Calculated properties

Hf3TiS8 in P2/m by PBE -> calculated minimum direct band gap 0.381 eV